First-principles data

monoclinic HfO2 [P21/c], Si on Hf's site next to W on Hf's site, charge +1, spin 1/2, about C1 symmetry, nucleus: Hf with 7 O at 2.04 to 2.25 Å, 3.42 Å from the atom with the most spin
functional: PBEsol on HSE06 geometries
Voronoi spin population of the atom: 0.011 electrons

4H-silicon carbide, complex formed by vanadium incorporated on the silicon sublattice and beryllium incorporated on the silicon sublattice, 4H polytype, charge 0, spin 1/2, on the hexagonal site of Si and the quasi-cubic site of Si, about C1 symmetry, nucleus: V with 4 C at 1.85 to 1.97 Å, part of the defect, 4.45 Å from the atom with the most spin
functional: HSE06
Voronoi spin population of the atom: 0.011 electrons
PAW-sphere p spin population of the atom: 0.001 electrons
d contribution to the site's PAW-sphere spin magnetisation: 0.009 electrons